First-principles data

* a-InGaZnO4 (low density, 5.53 g/cc), Ga atom (bonded to 4 O; 2.66 Å from the defect) at an O vacancy holding one H (charge +1; as H on metal; the missing O was bonded to 1 In, 1 Ga and 1 Zn; nearest metals Zn at 1.9 Å, In at 2.1 Å, Ga at 2.7 Å, Zn at 3.4 Å and Zn at 3.4 Å): r2SCAN meta-GGA (remark: such values missed their lab check; a learned potential made the glass; includes a lasting rearrangement of the glass) ⁷¹Ga quadrupole coupling constant (C_Q) 19.3 MHz, quadrupolar asymmetry parameter ηQ 0.84
* amorphous InGaZnO_x (In/Ga/Zn molar ratio 1/3/2), Ga atom (bonded to 4 O; 2.47 Å from the defect) at an O vacancy holding one H (charge -1; as H on metal; the missing O was bonded to 1 In, 1 Ga and 1 Zn; nearest metals Zn at 1.8 Å, In at 2.3 Å, Ga at 2.8 Å, Zn at 3.2 Å and Ga at 3.5 Å): LAK on r²SCAN geometries (remark: such values missed their lab check; a learned potential made the glass; metals trap two of the electrons, and in HSE06 such forms are almost never as stable as charge +1; includes a lasting rearrangement of the glass) ⁷¹Ga quadrupole coupling constant (C_Q) 21.0 MHz
* amorphous InGaZnO_x (In/Ga/Zn molar ratio 1/2/1), Ga atom (with a share of the trapped electrons; neighbours O at 1.90, 1.96 and 2.08 Å; nearest metal Zn at 2.38 Å; 4.02 Å from the defect) at an O vacancy holding one H (charge -1; as H on metal; the missing O was bonded to 1 In, 2 Ga and 1 Zn; nearest metals Zn at 1.8 Å, In at 2.2 Å, Ga at 2.4 Å, Ga at 3.1 Å and Zn at 3.4 Å): LAK on r²SCAN geometries (remark: such values missed their lab check; a learned potential made the glass; it may ionize in a larger cell; metals trap two of the electrons, and in HSE06 such forms are almost never as stable as charge +1) ⁷¹Ga quadrupole coupling constant (C_Q) -33.3 MHz, quadrupolar asymmetry parameter ηQ 0.43
* amorphous InGaZnO_x (In/Ga/Zn molar ratio 1/1/2), Ga atom (bonded to 4 O; 3.15 Å from the defect) at interstitial H (charge -1; as a hydroxyl; nearest metals In at 2.5 Å, In at 2.6 Å, In at 2.8 Å, Zn at 2.8 Å and Ga at 3.0 Å): r2SCAN meta-GGA (remark: such values missed their lab check; a learned potential made the glass; metals trap two of the electrons, and in HSE06 such forms are almost never as stable as charge +1; includes a lasting rearrangement of the glass) ⁷¹Ga quadrupole coupling constant (C_Q) 22.5 MHz, quadrupolar asymmetry parameter ηQ 0.15
* amorphous Ga-Zn mixed oxide with a molar Ga-to-Zn ratio of 2:1, Ga atom (bonded to 4 O at 1.80 to 1.87 Å) (the higher in coupling of 2 such), melt-quench model no. 1, without defects: LAK on r²SCAN geometries (remark: such values missed their lab check; a learned potential made the glass) ⁷¹Ga quadrupole coupling constant (C_Q) 16.1 MHz
* amorphous Ga2O3, Ga atom (bonded to 5 O; to 6 O without the defect; 2.14 Å from the defect) at an O vacancy (charge +2; the missing O was bonded to 3 Ga; nearest metals Ga at 2.1 Å, Ga at 2.1 Å, Ga at 2.3 Å, Ga at 2.7 Å and Ga at 3.1 Å): LAK on r²SCAN geometries (remark: such values missed their lab check; a learned potential made the glass) ⁷¹Ga quadrupole coupling constant (C_Q) -16.9 MHz
* amorphous In-Ga mixed oxide with a molar In-to-Ga ratio of 1:2, Ga atom (bonded to 5 O; 3.70 Å from the defect) at an O vacancy (charge 0; the missing O was bonded to 2 In and 2 Ga; nearest metals Ga at 1.5 Å, In at 1.9 Å, In at 2.3 Å, Ga at 2.5 Å and Ga at 3.4 Å): HSE06 on r²SCAN geometries (remark: such values missed their lab check; a learned potential made the glass; the sign means little, as η is near 1) ⁷¹Ga quadrupole coupling constant (C_Q) 9.7 MHz
* amorphous InGaZnO_x (In/Ga/Zn molar ratio 1/4/1), Ga atom (bonded to 4 O at 1.81 to 1.86 Å), melt-quench model no. 2, without defects: LAK on r²SCAN geometries (remark: such values missed their lab check; a learned potential made the glass) ⁷¹Ga quadrupole coupling constant (C_Q) -10.2 MHz
* amorphous InGaZnO_x (In/Ga/Zn molar ratio 10/1/1), Ga atom (bonded to 4 O; 3.60 Å from the defect) at an O vacancy holding two H (charge 0; as two H on metals; the missing O was bonded to 2 In, 1 Ga and 1 Zn; nearest metals Ga at 2.2 Å, Zn at 2.2 Å, In at 2.2 Å, In at 2.3 Å and In at 3.6 Å): r2SCAN meta-GGA (remark: such values missed their lab check; a learned potential made the glass) ⁷¹Ga quadrupole coupling constant (C_Q) -15.0 MHz, quadrupolar asymmetry parameter ηQ 0.81
* amorphous In-Ga mixed oxide with a molar In-to-Ga ratio of 1:5, Ga atom (bonded to 4 O at 1.81 to 1.88 Å) (the higher in coupling of 2 such), melt-quench model no. 2, without defects: r2SCAN meta-GGA (remark: such values missed their lab check; a learned potential made the glass) ⁷¹Ga quadrupole coupling constant (C_Q) -13.0 MHz, quadrupolar asymmetry parameter ηQ 0.76
* amorphous InGaZnO_x (In/Ga/Zn molar ratio 5/1/3), Ga atom (bonded to 4 O at 1.80 to 1.86 Å), melt-quench model no. 2, without defects: HSE06 on r²SCAN geometries (remark: such values missed their lab check; a learned potential made the glass) ⁷¹Ga quadrupole coupling constant (C_Q) 13.4 MHz
* amorphous InGaZnO_x (In/Ga/Zn molar ratio 4/1/1), Ga atom (bonded to 4 O; to 5 O without the defect; 2.95 Å from the defect) at an O vacancy holding one H (charge -1; as H on metal; the missing O was bonded to 1 In and 2 Ga; nearest metals Zn at 1.7 Å, In at 1.8 Å, In at 2.3 Å, In at 2.4 Å and Ga at 3.5 Å): r2SCAN meta-GGA (remark: such values missed their lab check; a learned potential made the glass; metals trap two of the electrons, and in HSE06 such forms are almost never as stable as charge +1) ⁷¹Ga quadrupole coupling constant (C_Q) 22.5 MHz, quadrupolar asymmetry parameter ηQ 0.59